Simulation summary

Calculations on NiCu4Au3 in I4/mmm, No. 139 with DFT-r2SCAN yield a mean ε2 over 800–2500 nm (interband only, no Drude term) of 36.
With DFT-r2SCAN, we obtain for Ba2Au5Zn5 in Amm2, No. 38 a mean ε2 over 800–2500 nm (interband only, no Drude term) of 45.
With DFT-r2SCAN, we obtain for ScHf3Ni12 in P4/mmm, No. 123 a mean ε2 over 800–2500 nm (interband only, no Drude term) of 15.
With DFT-r2SCAN, we obtain for Rh4IrPt3 in C2/m, No. 12 a mean ε2 over 800–2500 nm (interband only, no Drude term) of 78.
With DFT-r2SCAN, we obtain for Pd8Au2Ge in C2/m, No. 12 a mean ε2 over 800–2500 nm (interband only, no Drude term) of 57.
With r2SCAN+rVV10, we obtain for AuSiTe in C2/m a mean ε2 over 800–2500 nm (interband only, no Drude term) of 4.9.
With r2SCAN+rVV10, we obtain for CuPt2Te4 in Cmmm a mean ε2 over 800–2500 nm (interband only, no Drude term) of 24.
Calculations on Y2NbPt9 in P4/mmm, No. 123 with DFT-r2SCAN yield a mean ε2 over 800–2500 nm (interband only, no Drude term) of 22.
With DFT-r2SCAN, we obtain for Ti4ZnC3 in P63/mmc, No. 194 a mean ε2 over 800–2500 nm (interband only, no Drude term) of 37.
With DFT-r2SCAN, we obtain for TaRu2 in Pnma, No. 62 a mean ε2 over 800–2500 nm (interband only, no Drude term) of 46.
Calculations on Ta2NbSi6 in C222, No. 21 with DFT-r2SCAN yield a mean ε2 over 800–2500 nm (interband only, no Drude term) of 15.
With DFT-r2SCAN, we obtain for Y4GaAsSe2 in P2/m, No. 10 a mean ε2 over 800–2500 nm (interband only, no Drude term) of 19.
With r2SCAN+rVV10, we obtain for BaAgSn2S4 in Cmcm, No. 63 a mean ε2 over 800–2500 nm (interband only, no Drude term) of 4.0.
Calculations on Ca2Zn3InAl4 in P-4m2 with DFT-r2SCAN yield a mean ε2 over 800–2500 nm (interband only, no Drude term) of 22.
With DFT-r2SCAN, we obtain for RhPt6Au in P4/mmm, No. 123 a mean ε2 over 800–2500 nm (interband only, no Drude term) of 76.
Calculations on SrPt3Cu2 in P6/mmm, No. 191 with DFT-r2SCAN yield a mean ε2 over 800–2500 nm (interband only, no Drude term) of 30.
With DFT-r2SCAN, we obtain for TaCoP2 in Pnma, No. 62 a mean ε2 over 800–2500 nm (interband only, no Drude term) of 28.
With DFT-r2SCAN, we obtain for HfCuB in Cmcm a mean ε2 over 800–2500 nm (interband only, no Drude term) of 13.
With DFT-r2SCAN, we obtain for NbV2Ga in P4/mmm, No. 123 a mean ε2 over 800–2500 nm (interband only, no Drude term) of 33.
With DFT-r2SCAN, we obtain for Ba3Pd4Ag2 in C2/m a mean ε2 over 800–2500 nm (interband only, no Drude term) of 20.
Calculations on NbPd12Zn3 in P4/mmm with DFT-r2SCAN yield a mean ε2 over 800–2500 nm (interband only, no Drude term) of 51.
With DFT-r2SCAN, we obtain for ZrNi2Pd in P4/mmm, No. 123 a mean ε2 over 800–2500 nm (interband only, no Drude term) of 19.
Calculations on Sr2AgAu6Ge in C2/m, No. 12 with DFT-r2SCAN yield a mean ε2 over 800–2500 nm (interband only, no Drude term) of 38.
Calculations on ordered W0.25Mo0.75 in P4/mmm, No. 123 with DFT-r2SCAN yield a mean ε2 over 800–2500 nm (interband only, no Drude term) of 24.